Calculated properties

When the reaction Hf(OtBu)4 → Hf(OtBu)3* + OtBu* (Hf(OtBu)4 = tetrakis(tert-butoxo)hafnium) at a full inhibitor layer of acetylacetone (enol) (bound by Hacac → C5H7O2* + ½ H2; 2.5 per nm²) on clean Ru(0001) surface (surface cell area 1.57 nm²) is calculated with rev-vdW-DF2//r2SCAN+rVV10 (remark: not checked against measurements; an unconfirmed saddle; the inhibitors move aside, over an unknown barrier), the apparent barrier (transition state vs. separated reactants) is 1.66 eV, the barrier height measured from the adsorbed state is 2.65 eV and the inhibitor-induced shift in transition-state energy (inhibited minus uninhibited surface, each at its best site) is 3.32 eV.

When the reaction Si-N + NH3 → Si-NH2 + H-N of one molecule with one Si-N bond in a-Si4O5N2 (mean value for 3 representative bonds) is calculated with rev-vdW-DF2 on r2SCAN+rVV10 geometries (remark: barely checked against measurements; a learned potential made the glass; probably about 0.2 eV too low, to judge by coupled cluster on molecules; at some sites the attacked bond doesn't fully break; at some sites a higher saddle may lie on the way), the relative TS energy ΔETS (w.r.t. the gas-phase reactant and guest-free glass) is 2.21 eV.

We ran rev-vdW-DF2//r2SCAN+rVV10 on the reaction Mo(MeCp)(CO)2(NO) → O* + C8H7MoNO2* (Mo(MeCp)(CO)2(NO) = dicarbonyl(methylcyclopentadienyl)(nitrosyl)molybdenum) at a full inhibitor layer of bis(dimethylamino)dimethylsilane (bound by SiMe2(NMe2)2 → SiC4H12N* + C2H6N*; 1.3 per nm²) on clean W(110) surface (surface cell area 1.48 nm²) (remark: not checked against measurements; an unconfirmed saddle; the inhibitors move aside, over an unknown barrier) and found that its apparent barrier (transition state vs. separated reactants) is -0.32 eV.

When the reaction Mo(CO)6 → Mo(CO)5* + CO at a full inhibitor layer of 1,2,4-triazole (bound by triazole + OH* → C2H2N3* + H2O; 2.7 per nm²) on amorphous Al2O3 film surface with an areal OH density of 7.2/nm² (surface cell area 1.11 nm²) is calculated with rev-vdW-DF2//r2SCAN+rVV10 (remark: not checked against measurements; one patch of a glass that a learned potential made; the slab has a lower form), the apparent barrier (transition state vs. separated reactants) is 0.90 eV, the barrier height measured from the adsorbed state is 1.54 eV, the final-state energy with products adsorbed, relative to reactants at infinite separation is 0.51 eV and the reaction energy from the separated reactants to the separated products is 0.77 eV.